hexagonal GaN, F-Zn pair (FN–ZnGa), charge 0, spin 1/2, about C1 symmetry, nucleus: Ga with 4 N at 1.94 to 1.95 Å, 3.15 Å from the atom with the most spin
functional: r²SCAN on HSE06 geometries
remark: this charge is never the stable one; the isotropic part lacks core polarization; in a test radical the isotropic part was over 25% off the all-electron value
⁶⁹Ga isotropic hyperfine coupling: 80.7 MHz
anisotropic part (A∥ − a_iso)/2 of the ⁶⁹Ga hyperfine interaction: 3.17 MHz